defect chalcopyrite ZnGa<sub>2</sub>Te<sub>4</sub>, temperature: 700, grain: 20; HSE06; BTE-calculated κ<sub>latt</sub> in the direction of easiest heat flow at 700 K (DFT-HSE06): 2.36 W m-1 K-1; HSE06-BTE average κ<sub>lat</sub> at 700 K with no isotope scattering: 2.10 W m-1 K-1; fractional four-phonon scattering rate Γ<sub>4</sub>/Γ<sub>tot</sub> of heat-carrying phonons at 700 K from the HSE06 Boltzmann transport equation (BTE): 17.4 %; phonon mean free path at which the normalized cumulative κ<sub>L</sub> reaches 0.5 (BTE with HSE06, T = 700 K): 37.7 nm; a-axis lattice thermal conductivity at 700 K (BTE, HSE06): 1.95 W m-1 K-1; BTE-calculated LTC along the b axis at 700 K using HSE06: 1.95 W m-1 K-1